| formula | system | functional | remark | length of the new Al-F bond in the product [Å] | length of the new O-H bond in the product [Å] |
|---|---|---|---|---|---|
| amorphous Al2O3 with 7.2 F per nm² | etch step *AlF + *O + HF(g) + H2O(g) → *AlF-F + *O-H + H2O(g) (HF splitting its H-F bond over AlF and O, with H2O as the proton's relay), at a site with one Al that starts bonded to F at 1.78, O at 1.80, O at 1.88, O at 1.88 and O at 1.88 Å, 1.11 nm² cell | r2SCAN+rVV10 | a surface atom is also pulled from its site; one patch of a glass that a learned potential made; one site of one small amorphous model; the surface is metastable, as it has a lower form | 1.64 | 0.97 |